First-principles data

beta-Ga2O3 (C2/m), C on O's site, charge -2, on the O site with 4 Ga at 1.87 to 2.07 Å, atom: Ga with 1 C at 1.92 Å and 5 O at 1.97 to 2.32 Å, 1.9 Å from the defect
functional: PBEsol ΔSCF on r2SCAN geometries
remark: such values missed their lab check, which had only other elements
gallium 2p core-electron binding energy minus its value at the same site in the defect-free lattice: -1.48 eV
Ga 2p core-level shift with respect to the site-averaged pristine bulk value: -1.54 eV

a-InGaZnO4, Ga atom (neighbours O at 1.92, 1.95, 1.98, 2.07, 2.09 and 2.22 Å; nearest metal Zn at 2.97 Å), defect-free quenched configuration #6
functional: HSE06 ΔSCF on r2SCAN geometries
remark: not checked against measurements; a learned potential made the glass
Ga 2p BE shift vs. mean Ga BE of the defect-free film: 0.11 eV

amorphous InGa3Zn2O8 capped with amorphous HfO2, Ga atom (bonded to 3 O at 1.82 to 1.87 Å and 1 N at 1.97 Å; bonded to the added N; 6.7 Å into the amorphous InGa3Zn2O8 from the interface) at an O vacancy with added N (charge +1; 6.7 Å into the amorphous InGa3Zn2O8 from the interface) in a stack
functional: PBEsol ΔSCF on HSE06 geometries
remark: atoms' shifts narrowly missed their lab check; one small model of the interface; includes a wider rearrangement of the stack
core-level shift (CLS) of Ga 2p from its mean binding energy inside the pristine (defect-free) amorphous InGa3Zn2O8: 0.12 eV
initial-state component of the Ga 2p binding-energy shift, referenced to the average peak position inside the pristine a-InGa3Zn2O8: 0.34 eV
Ga 2p final-state shift, referenced to the mean peak position in the interior of the pristine amorphous InGa3Zn2O8: -0.22 eV

amorphous InGaZnO_x (In/Ga/Zn molar ratio 1/1/2), Ga atom (neighbours O at 1.80, 1.82 and 1.86 Å; H at 1.68 Å; nearest metal Zn at 2.88 Å; 1.68 Å from the defect) at an O vacancy holding one H (charge +1; as H on metal; the missing O was bonded to 1 In, 1 Ga and 2 Zn; nearest metals Zn at 1.9 Å, Ga at 1.9 Å, In at 2.2 Å, Zn at 2.4 Å and In at 3.4 Å)
functional: r2SCAN ΔSCF
remark: not checked against measurements; a learned potential made the glass; without the cell's charged background, about 0.2 eV higher per unit of positive charge
Ga 2p BE shift vs. mean Ga BE of the defect-free film: 0.02 eV

amorphous In-Ga oxide (In:Ga = 1:5), Ga atom (neighbours O at 1.94, 1.96, 1.99 and 1.99 Å; H at 1.60 Å; nearest metal Ga at 2.96 Å; 1.6 Å from the defect) at interstitial H (charge -1; as H on metal; nearest metals Ga at 1.6 Å, In at 2.5 Å, Ga at 3.0 Å, Ga at 3.2 Å and Ga at 3.5 Å)
functional: LAK ΔSCF on r2SCAN geometries
remark: not checked against measurements; a learned potential made the glass; usually not the lowest form at this charge; without the cell's charged background, about 0.2 eV higher per unit of positive charge
Ga 2p BE shift vs. mean Ga BE of the defect-free film: -0.56 eV

amorphous In-Ga-Zn oxide (In:Ga:Zn = 2:3:1), Ga atom (with a share of the trapped electrons; neighbours O at 1.88, 1.98 and 2.01 Å; nearest metal In at 2.75 Å; 2.5 Å from the defect) at interstitial H (charge -1; as a hydroxyl; nearest metals Ga at 2.5 Å, Ga at 2.7 Å, In at 2.8 Å, In at 3.0 Å and Ga at 3.2 Å)
functional: LAK ΔSCF on r2SCAN geometries
remark: not checked against measurements; a learned potential made the glass; it may ionize in a larger cell; metals trap two of the electrons, and in HSE06 such forms are almost never as stable as charge +1; without the cell's charged background, about 0.2 eV higher per unit of positive charge
Ga 2p BE shift vs. mean Ga BE of the defect-free film: -0.72 eV

amorphous InGaZnO_x (In/Ga/Zn molar ratio 1/3/2), Ga atom (neighbours O at 1.86, 1.89, 1.95 and 2.11 Å; H at 1.70 Å; nearest metal Zn at 2.87 Å; 1.7 Å from the defect) at an O vacancy holding one H (charge -1; as H on metal; the missing O was bonded to 3 Ga and 1 Zn; nearest metals Ga at 2.0 Å, Ga at 2.2 Å, Ga at 2.4 Å, Zn at 2.4 Å and Ga at 3.0 Å)
functional: LAK ΔSCF on r2SCAN geometries
remark: not checked against measurements; a learned potential made the glass; it may ionize in a larger cell; metals trap two of the electrons, and in HSE06 such forms are almost never as stable as charge +1; includes a lasting rearrangement of the glass; without the cell's charged background, about 0.2 eV higher per unit of positive charge
Ga 2p BE shift vs. mean Ga BE of the defect-free film: -0.06 eV

amorphous InGaZnO_x (In/Ga/Zn molar ratio 10/1/1), Ga atom (neighbours O at 1.85, 1.87, 1.88, 2.01 and 2.09 Å; nearest metal In at 3.21 Å), defect-free quenched configuration #4
functional: HSE06 ΔSCF on r2SCAN geometries
remark: not checked against measurements; a learned potential made the glass
Ga 2p BE shift vs. mean Ga BE of the defect-free film: 0.03 eV

amorphous Ga-Zn-O with Ga:Zn = 1:1, Ga atom (with a share of the trapped electrons; neighbours O at 1.82, 1.87 and 1.99 Å; nearest metal Zn at 2.62 Å; 1.5 Å from the defect) at an O vacancy holding one H (charge -1; as H on metal; the missing O was bonded to 1 Ga and 3 Zn; nearest metals Ga at 1.5 Å, Zn at 1.7 Å, Zn at 1.8 Å, Zn at 2.0 Å and Ga at 3.3 Å)
functional: r2SCAN ΔSCF
remark: not checked against measurements; a learned potential made the glass; metals trap two of the electrons, and in HSE06 such forms are almost never as stable as charge +1; without the cell's charged background, about 0.2 eV higher per unit of positive charge
Ga 2p BE shift vs. mean Ga BE of the defect-free film: -0.54 eV